r2SCAN+U+rVV10 run on Mn2ThSi4O12 in P4/nbm finished: ΔHf = -3.07 eV atom⁻¹
HSE06 run on Cr3TeBr6F in No. 156 finished: computed Eg = 2.09 eV
r2SCAN run on FeNiSi2 in No. 4 finished: largest site-resolved magnetic moment = 0.85 μB, μ_0M_s = 0.00 T, absolute spin polarisation at the Fermi level = 0.0 %
HSEsol run on AgBeSiP5 in I-4 finished: ΔHf = -0.09 eV atom⁻¹